tetragonal AuNiPt4 (P4/mmm), neutral Pt monovacancy (next to 4 Ni and 8 Pt), simulation box of 24 atoms; DFT (PBEsol); density of states within about 0.4 eV of the Fermi level 1.261 states/eV per atom; spin polarisation near the Fermi level -12.21 %; net spin moment of the cell 3.549 μB; largest spin moment on one atom 0.552 μB
monoclinic K3BP2 (C2/c), P-site Sb, on 1 of 8 sublattice sites; HSEsol; calculated widest gap near the Fermi level 2.290 eV; calculated gap between filled and empty levels 2.290 eV